First-principles data

theta-NTa, (11-20) face, thickness t = 5.9 Å by PBE -> E_vac − E_F 4.38 eV; vs experiment: NTa (phase not stated): work function 4.3 eV (film, approximate, gate metal)
Y2Sc2InN5 (C2/m), (100) surface, 19.1 Å film by PBEsol -> E_vac − E_F 3.35 eV